With GGA-PBEsol, we obtain for ordered Li2SnSe1.5S0.5Te in P1 (remark: doubtful) a CBM effective mass of 0.51 m_e.

With r2SCAN meta-GGA, we obtain for Mg3Al2Se6 in R3 a CBM effective mass of 0.26 m_e.

With GGA-PBEsol, we obtain for BaAg2GeS2Te2 in C2 a CBM effective mass of 0.66 m_e.

With GGA-PBEsol, we obtain for Mg2Zn4Se3S2Te in P1 a CBM effective mass of 0.14 m_e.